RuPSe (P21/c), (010) surface, 11.8 Å film by DFT-HSE06 => calculated band-gap energy 0.44 eV
trigonal Zn2SnGeW2O12 (P-3, #147) by GW (G0W0 from r²SCAN) => calculated band-gap energy 3.89 eV
chalcopyrite zinc germanium arsenide by DFT-HSE06 => calculated band-gap energy 1.02 eV; vs experimental value: band gap 1.15 eV (chalcopyrite, at Γ)
monoclinic AuNi3Sn3(010) surface (Cm, #8), 8.0 Å film by EV93 => calculated band-gap energy 0.00 eV
hexagonal La2PdAgGe2(11-20) surface (P-6m2, #187), 11.0 Å film by DFT-HSE06 => calculated band-gap energy 0.00 eV
tetragonal Ba2LaRh(101) surface (P4/nmm, #129), 12.0 Å film by DFT-HSE06 => calculated band-gap energy 0.00 eV
monoclinic Zr2TaSeS4Te (Cm, #8) by HSE06+D3(BJ) => calculated band-gap energy 0.00 eV
K2VCl3F (Immm), (010) surface, 7.3 Å film by DFT-HSE06 (remark: not the ground state) => calculated band-gap energy 2.79 eV
tetragonal Zr2MoGe2 (P4/mbm, #127) by HISS+SOC => calculated band-gap energy 0.00 eV
tetragonal CoPd4Al5(110) surface (P4/mmm, #123), 6.3 Å film by DFT-HSE06 => calculated band-gap energy 0.00 eV
Ta4W5 (P-3m1), (10-10) surface, 15.7 Å film by DFT-HSE06 => calculated band-gap energy 0.00 eV
Pd3AuSb8 (R-3), (0001) surface, 3.8 Å film by optB88-vdW => calculated band-gap energy 0.00 eV